Within HSE06 on r²SCAN geometries, an In atom (bonded to 6 O; 3.50 Å from the defect) at an O vacancy (charge 0; the missing O was bonded to 4 In; nearest metals In at 2.0 Å, In at 2.1 Å, In at 2.3 Å, In at 2.8 Å and In at 3.4 Å) in amorphous In2O3 (remark: such values missed their lab check, which had only other elements; a learned potential made the glass; the structure isn't a minimum in HSE06; it may ionize in a larger cell) is found to have a quadrupole coupling C_Q of ¹¹⁵In of 127 MHz.

Within LAK on r²SCAN geometries, an In atom (bonded to 6 O; 3.86 Å from the defect) at an O vacancy with one H 2.3 Å away (charge -1; as H on metal; the missing O was bonded to 3 In; the metals nearest to the vacant site are In at 1.3 Å, In at 2.0 Å, In at 2.5 Å, In at 3.7 Å and In at 3.8 Å) in amorphous oxide of In and Ga in the atomic ratio 3:1 (remark: such values missed their lab check, which had only other elements; a learned potential made the glass; the structure isn't a minimum in HSE06; it may ionize in a larger cell; metals trap two of the electrons, and in HSE06 such forms are almost never as stable as charge +1) is found to have a quadrupole coupling C_Q of ¹¹⁵In of 133 MHz.

Within DFT (r2SCAN), an In atom (neighbours O at 2.11, 2.16, 2.18, 2.18 and 2.37 Å; H at 1.83 Å; nearest metal Zn at 3.09 Å; 1.83 Å from the defect) at interstitial H (charge -1; as H on metal; nearest metals In at 1.8 Å, Ga at 2.2 Å, Zn at 2.6 Å, Zn at 2.7 Å and Ga at 2.9 Å) in amorphous In-Ga-Zn-O (In:Ga:Zn = 5:1:6) (remark: such values missed their lab check, which had only other elements; a learned potential made the glass; usually not the lowest form at this charge; the sign means little, as η is near 1) is found to have a quadrupole coupling C_Q of ¹¹⁵In of -218 MHz and a field-gradient asymmetry η of 0.91.

An In atom (with a share of the trapped electrons; neighbours O at 2.19, 2.22, 2.29 and 2.38 Å; nearest metal Zn at 2.82 Å; 2.88 Å from the defect) at interstitial H (charge -1; as a hydroxyl; nearest metals Zn at 2.4 Å, Zn at 2.7 Å, Zn at 2.7 Å, In at 2.8 Å and In at 2.9 Å) in amorphous In-Zn oxide (In:Zn = 1:3) was studied in HSE06 on r²SCAN geometries (remark: such values missed their lab check, which had only other elements; a learned potential made the glass; it may ionize in a larger cell; metals trap two of the electrons, and in HSE06 such forms are almost never as stable as charge +1; includes a lasting rearrangement of the glass; the sign means little, as η is near 1), where its quadrupole coupling C_Q of ¹¹⁵In equals 137 MHz and its field-gradient asymmetry η equals 0.84.

An In atom (bonded to 5 O at 2.10 to 2.22 Å) in amorphous oxide of In and Ga in the atomic ratio 1:2 (defect-free, quenched sample 5) was studied in r²SCAN with semicore states (remark: such values missed their lab check, which had only other elements; a learned potential made the glass), where its quadrupole coupling C_Q of ¹¹⁵In equals 205 MHz.

An In atom (bonded to 5 O; 2.53 Å from the defect) at interstitial H (charge +1; as a hydroxyl; nearest metals Ga at 2.4 Å, In at 2.5 Å, In at 2.8 Å, In at 2.9 Å and In at 3.0 Å) in amorphous In-Ga-Zn-O (In:Ga:Zn = 3:2:1) was studied in DFT (r2SCAN) (remark: such values missed their lab check, which had only other elements; a learned potential made the glass), where its quadrupole coupling C_Q of ¹¹⁵In equals -166 MHz and its field-gradient asymmetry η equals 0.84.

Within LAK on r²SCAN geometries, an In atom (bonded to 5 O; 3.53 Å from the defect) at interstitial H (charge -1; as H on metal; nearest metals In at 1.8 Å, Zn at 2.5 Å, Ga at 2.9 Å, In at 3.1 Å and Ga at 3.1 Å) in InGaZnO₄ quenched into the amorphous state at 3 K ps⁻¹ (remark: such values missed their lab check, which had only other elements; a learned potential made the glass; usually not the lowest form at this charge; includes a lasting rearrangement of the glass) is found to have a quadrupole coupling C_Q of ¹¹⁵In of -260 MHz.

An In atom (bonded to 6 O; 3.77 Å from the defect) at interstitial H (charge -1; as H on metal; nearest metals Zn at 1.7 Å, In at 1.8 Å, Zn at 2.8 Å, Ga at 3.1 Å and In at 3.2 Å) in amorphous In-Ga-Zn-O (In:Ga:Zn = 3:1:1) was studied in DFT (r2SCAN) (remark: such values missed their lab check, which had only other elements; a learned potential made the glass; usually not the lowest form at this charge), where its quadrupole coupling C_Q of ¹¹⁵In equals -124 MHz and its field-gradient asymmetry η equals 0.76.

Within r²SCAN with semicore states, an In atom (bonded to 6 O at 2.09 to 2.35 Å) in amorphous oxide of In and Zn in the atomic ratio 2:1 (defect-free, quenched sample 5) (remark: such values missed their lab check, which had only other elements; a learned potential made the glass) is found to have a quadrupole coupling C_Q of ¹¹⁵In of 167 MHz.

Within DFT (r2SCAN), an In atom (neighbours O at 2.04, 2.08, 2.32, 2.38 and 2.52 Å; H at 1.87 Å; nearest metal In at 3.09 Å; 1.87 Å from the defect) at interstitial H (charge -1; as H on metal; nearest metals In at 1.9 Å, In at 1.9 Å, In at 2.3 Å, In at 3.0 Å and Zn at 3.6 Å) in amorphous oxide of In and Zn in the atomic ratio 5:1 (remark: such values missed their lab check, which had only other elements; a learned potential made the glass; usually not the lowest form at this charge) is found to have a quadrupole coupling C_Q of ¹¹⁵In of 281 MHz and a field-gradient asymmetry η of 0.20.

Within DFT (r2SCAN), an In atom (bonded to 5 O; 3.16 Å from the defect) at an O vacancy (charge +2; the missing O was bonded to 3 In; nearest metals In at 1.8 Å, In at 2.4 Å, In at 2.5 Å, In at 3.2 Å and In at 3.3 Å) in amorphous In-Ga-Zn-O (In:Ga:Zn = 10:1:1) (remark: such values missed their lab check, which had only other elements; a learned potential made the glass) is found to have a quadrupole coupling C_Q of ¹¹⁵In of 290 MHz and a field-gradient asymmetry η of 0.67.

An In atom (bonded to 5 O; to 6 O without the defect; 2.60 Å from the defect) at an O vacancy with one H 2.6 Å away (charge -1; as H on metal; the missing O was bonded to 3 In and 1 Zn; the metals nearest to the vacant site are In at 1.8 Å, Zn at 2.3 Å, In at 2.3 Å, In at 2.6 Å and Zn at 2.8 Å) in amorphous In-Ga-Zn oxide (In:Ga:Zn = 2:1:3) was studied in HSE06 on r²SCAN geometries (remark: such values missed their lab check, which had only other elements; a learned potential made the glass; it may ionize in a larger cell; metals trap two of the electrons, and in HSE06 such forms are almost never as stable as charge +1), where its quadrupole coupling C_Q of ¹¹⁵In equals 248 MHz.

Within DFT (r2SCAN), an In atom (bonded to 5 O; 2.78 Å from the defect) at interstitial H (charge -1; as H on metal; nearest metals Ga at 1.7 Å, In at 2.2 Å, In at 2.8 Å, Ga at 2.9 Å and Ga at 3.1 Å) in amorphous oxide of In and Ga in the atomic ratio 2:1 (remark: such values missed their lab check, which had only other elements; a learned potential made the glass; the structure isn't a minimum in HSE06; usually not the lowest form at this charge; the sign means little, as η is near 1) is found to have a quadrupole coupling C_Q of ¹¹⁵In of 234 MHz and a field-gradient asymmetry η of 0.98.

An In atom (bonded to 6 O; 3.90 Å from the defect) at interstitial H (charge +1; as a hydroxyl; nearest metals In at 2.7 Å, Zn at 2.9 Å, In at 3.0 Å, Zn at 3.0 Å and In at 3.0 Å) in amorphous In-Ga-Zn-O (In:Ga:Zn = 2:2:1) was studied in DFT (r2SCAN) (remark: such values missed their lab check, which had only other elements; a learned potential made the glass; includes a lasting rearrangement of the glass; the sign means little, as η is near 1), where its quadrupole coupling C_Q of ¹¹⁵In equals 213 MHz and its field-gradient asymmetry η equals 0.91.

Within HSE06 on r²SCAN geometries, an In atom (with a share of the trapped electrons; neighbours O at 2.08, 2.10, 2.11 and 2.20 Å; nearest metal In at 2.86 Å; 2.07 Å from the defect) at an O vacancy (charge 0; the missing O was bonded to 2 In and 1 Zn; nearest metals In at 1.8 Å, Zn at 2.0 Å, In at 2.1 Å, In at 3.5 Å and Ga at 3.5 Å) in amorphous In-Ga-Zn oxide (In:Ga:Zn = 4:2:3) (remark: such values missed their lab check, which had only other elements; a learned potential made the glass) is found to have a quadrupole coupling C_Q of ¹¹⁵In of 139 MHz and a field-gradient asymmetry η of 0.40.

An In atom (bonded to 5 O; 2.57 Å from the defect) at interstitial H (charge -1; as a hydroxyl; nearest metals Zn at 2.4 Å, In at 2.6 Å, In at 2.7 Å, In at 3.0 Å and In at 3.3 Å) in amorphous In-Ga-Zn oxide (In:Ga:Zn = 4:1:1) was studied in HSE06 on r²SCAN geometries (remark: such values missed their lab check, which had only other elements; a learned potential made the glass; metals trap two of the electrons, and in HSE06 such forms are almost never as stable as charge +1; includes a lasting rearrangement of the glass), where its quadrupole coupling C_Q of ¹¹⁵In equals -143 MHz.

Within r²SCAN with semicore states, an In atom (bonded to 5 O at 2.05 to 2.37 Å) (the higher in coupling of 2 such) in amorphous In-Ga oxide (In:Ga = 1:1) (defect-free, quenched sample 8) (remark: such values missed their lab check, which had only other elements; a learned potential made the glass) is found to have a quadrupole coupling C_Q of ¹¹⁵In of 357 MHz.

An In atom (bonded to 6 O; 2.77 Å from the defect) at interstitial H (charge +1; as a hydroxyl; nearest metals Zn at 2.5 Å, In at 2.7 Å, Zn at 2.7 Å, In at 2.8 Å and Ga at 3.1 Å) in amorphous In-Ga-Zn-O (In:Ga:Zn = 2:3:1) was studied in HSE06 on r²SCAN geometries (remark: such values missed their lab check, which had only other elements; a learned potential made the glass; includes a lasting rearrangement of the glass), where its quadrupole coupling C_Q of ¹¹⁵In equals 198 MHz.

Within DFT (r2SCAN), an In atom (bonded to 6 O; to 5 O without the defect; 2.68 Å from the defect) at interstitial H (charge -1; as a hydroxyl; nearest metals Zn at 2.4 Å, In at 2.5 Å, Zn at 2.6 Å, In at 2.7 Å and Zn at 2.7 Å) in amorphous oxide of In and Zn in the atomic ratio 1:2 (remark: such values missed their lab check, which had only other elements; a learned potential made the glass; it may ionize in a larger cell; metals trap two of the electrons, and in HSE06 such forms are almost never as stable as charge +1) is found to have a quadrupole coupling C_Q of ¹¹⁵In of 208 MHz and a field-gradient asymmetry η of 0.52.

An In atom (with a share of the trapped electrons; neighbours O at 2.12, 2.14, 2.30 and 2.37 Å; nearest metal In at 2.87 Å; 1.69 Å from the defect) at an O vacancy with one H 4.0 Å away (charge -1; as H on metal; the missing O was bonded to 2 In and 2 Zn; the metals nearest to the vacant site are In at 1.3 Å, In at 1.7 Å, In at 2.8 Å, Zn at 3.8 Å and Ga at 3.8 Å) in amorphous In-Ga-Zn oxide (In:Ga:Zn = 3:1:2) was studied in LAK on r²SCAN geometries (remark: such values missed their lab check, which had only other elements; a learned potential made the glass; metals trap two of the electrons, and in HSE06 such forms are almost never as stable as charge +1), where its quadrupole coupling C_Q of ¹¹⁵In equals 375 MHz and its field-gradient asymmetry η equals 0.52.

An In atom (bonded to 6 O; 3.96 Å from the defect) at interstitial H (charge +1; as a hydroxyl; nearest metals In at 2.6 Å, In at 2.6 Å, In at 2.8 Å, Zn at 2.9 Å and Zn at 3.1 Å) in amorphous oxide of In and Zn in the atomic ratio 1:1 was studied in HSE06 on r²SCAN geometries (remark: such values missed their lab check, which had only other elements; a learned potential made the glass), where its quadrupole coupling C_Q of ¹¹⁵In equals -210 MHz.